{"compound": "hexagonal TmPt2Sn", "space_group": "P6_3/mmc", "method": "DFT-PBE", "mass per unit volume [g/cm³]": 13.97, "energy relative to competing phases [meV/atom]": -17, "N(EF) [per eV per atom]": 0.45}
{"compound": "CsAgC4Cl2", "space_group": "Pm", "method": "r2SCAN+rVV10", "ΔEf [eV atom⁻¹]": -0.7}